Computed values

Compound	Symmetry	System	Method	Remark	Result
a-SiO2 with 4.1 surface OH sites per nm²	-	band of the symmetric C-H stretch of CH3 bonded to O (3 modes per cell) at the reacting site after the step O-H* + Si(nPr)(OMe)3 → O-Si(OMe)3* + C3H8, 1.5 nm² cell	DFT-PBEsol	not checked against measurements; one small patch, and a learned potential made the glass; the product may have lower forms	infrared intensity (per cell, field normal to the surface) 26 km/mol
unmodified GaN (10-10) surface	-	ordered monolayer of the phosphonic acid C10H6F17O3P (R-PO(OH)2 → RPO3H* + H*, R = 1H,1H,2H,2H-perfluorodecyl, H* on a surface anion), 2.03 molecules per nm², 1 per cell	rev-vdW-DF2	not checked against measurements; protons moved, so the layer isn't quite the equation's product	reaction energy per molecule (from the uncoated surface and the gas, negative if favourable) -5.80 eV; reaction energy per area (from the uncoated surface and the gas, negative if favourable) -11.8 eV/nm²
product complex (PC) for the ligand exchange SiH2I2(g) + In(CH3)3(g) → SiHI2CH3(g) + InH(CH3)2(g)	-	singlet	ωB97X-D3(BJ)	-	entropy at 298 K and 1 bar relative to the separated reactants -172.2 J/(mol K); I-In distance (additional bond between the two reactants) 3.04 Å; I-In Mayer bond order (additional bond between the two reactants) 0.26; total Hirshfeld charge on the first reactant's atoms 0.04 e
reaction Hf(N(CH3)2)Cp(NH)* → Hf(HN(CH3)2)CpN* on Hf/N-terminated HfN(100)	-	-	harmonic transition-state theory on optB88-vdW//rev-vdW-DF2	the same calculation in rev-vdW-DF2 missed its lab check on barriers	log10 of the forward rate constant in s⁻¹ (200 °C) -15.4; log10 of the forward rate constant in s⁻¹ (300 °C) -10.3; log10 of the forward rate constant in s⁻¹ (400 °C) -6.7; log10 of the backward rate constant in s⁻¹ (300 °C) 8.2
diamond-cubic Ge	-	substitutional C next to H at an interstitial site (C_{Ge}–H_{i}), at the measured lattice, charge 0, C3v symmetry, atom: the defect's C, with 1 H and 3 Ge as neighbours	DFT-r2SCAN	-	single-atom (Einstein) wavenumber (stiffest axis, with all other atoms held) 860 cm-1; single-atom (Einstein) wavenumber (middle axis, with all other atoms held) 559 cm-1; single-atom (Einstein) wavenumber (softest axis, with all other atoms held) 559 cm-1
Ti–O bond cleavage in Ti(OH)3-OTi(OH)3 (a cluster model of TiO2) by H3PO4 in aqueous solution	-	4 further explicit waters, etchant at 1 mol/L, a path on which the metal first binds the new group	LC-ωPBE-D3(BJ)/SMD//B3LYP-D4	this method missed its lab check; includes the metal's uptake of water; the metal may hold too few waters; forms with a further bridge, which can be much lower, were left out	Gibbs energy of the reactant complex relative to the separated reactants (25 °C) -27.9 kJ/mol; Gibbs energy of the first transition state relative to the separated reactants (Ti-O forms, 25 °C) -15.3 kJ/mol; Gibbs energy of the intermediate relative to the separated reactants (with the bond whole and a new group other than water on the metal, 25 °C) -39.2 kJ/mol; Gibbs energy of the second transition state relative to the separated reactants (Ti-O breaks, 25 °C) 4.7 kJ/mol; Gibbs energy of the product complex relative to the separated reactants (25 °C) -8.9 kJ/mol
HfZrO4	Pc	S on O's site, polar orthorhombic phase, Hf and Zr in alternate (001) planes, charge -1, spin 1/2, on the O site with 1 Hf and 2 Zr at a mean 2.11 Å, about C1 symmetry, nucleus: S with 2 Zr at 2.37 to 2.41 Å, 2 Hf at 2.47 to 3.00 Å and 2 O at 2.62 to 2.72 Å, part of the defect, 2.37 Å from the atom with the most spin	PBEsol on HSE06 geometries	-	quadrupole coupling eQVzz/h of ³³S -7.38 MHz; net spin on the atom (in its Voronoi cell) 0.012 electrons
γ-InSe (R3m) with 3.12 at.% of the In sublattice occupied by Cd (5.3×10^20 cm^-3)	-	bulk layered crystal, periodic array of neutral dopants, site beside 3 Se and 1 In (in its layer's lower half, along z), at the undoped r2SCAN+rVV10 lattice, site symmetry 3m, no spin-orbit coupling	HSE06 on r²SCAN+rVV10 geometries	this method missed its lab check; another form is close in energy, and other methods may prefer it	computed change in the band gap on doping (between the host-like band edges) -0.070 eV
bare (0001) β-Si3N4	-	surface N atom (bonded to 2 Si, and to Si of the adsorbate; 0.3 Å below the adsorbate-free surface's top heavy atom) beside reacted trisilylamine (split into H6NSi3 (on N and Si) and 3 × H (on Si)), coverage 0.67 per nm²	r²SCAN+rVV10	the surface is metastable, as it has a lower form; other products may be lower	shortest bond length N-Si 1.75 Å; longest bond length N-Si 1.77 Å; bond length N-Si (to the adsorbate) 1.69 Å
gas-phase dissociative ionization e⁻ + SbCl2(NEt2) → SbCl(NEt2) + Cl⁺ + 2 e⁻	-	-	r²SCAN-D4//ωB97X-D3(BJ)	not checked against measurements	thermochemical threshold energy at 0 K 16.52 eV
α-Al2O3	R-3c	vanadium (V, which isn't a vacancy) on Al's site, charge 0, spin 1, about C3 symmetry	DFT-HSE06	-	net spin on all the Al atoms 0.02 electrons; net spin on all the O atoms 0.14 electrons; net spin on all the V atoms 1.83 electrons
the reaction MoO* → Mo* + O* on Si-terminated Mo3Si(110) precovered with 14.8 Si per nm²	-	1.35 nm² cell	r²SCAN+rVV10//rev-vdW-DF2	the same calculation in rev-vdW-DF2 missed its lab check on clean surfaces' barriers; the layer has a lower arrangement that the search missed; the barrier may be too high, as the path starts above the reactants' lowest state; the saddle has no imaginary mode on a rigid slab; a lower path, on which other bonds change too, may exist	energy of the transition state less that on the clean surface, both relative to the gas -0.77 eV